PBE0 gives ordered LiSn0.5Ge0.5O2 (Cm, #8) a calculated smallest direct gap of 4.615 eV. r2SCAN-L gives MoRu5 (Cmmm, #65) an electronic density of states near the Fermi level (within about 0.2 eV) of 1.134 states/eV per atom. PBEsol predicts that Co2Pt (Cmcm, #63) (uniaxial strain ε = -1.2% along [100]) has an electronic density of states near the Fermi level (within about 0.2 eV) of 0.773 states/eV per atom, a spin polarization near the Fermi level of -61.52 %, a maximum local spin moment of 1.745 Bohr magnetons, a magnetocrystalline anisotropy energy (positive for an easy axis) of 0.510 meV per atom, a magnetocrystalline anisotropy energy density (positive for an easy axis) of 6.788 MJ/m³ and an orbital contribution to the magnetic moment of the most magnetic element of 0.052 Bohr magnetons. HSE06 predicts that TiRuRhAl (F-43m) (+1.2% biaxial strain in the (110) plane) (remark: doubtful) has a calculated smallest direct gap of 0.402 eV.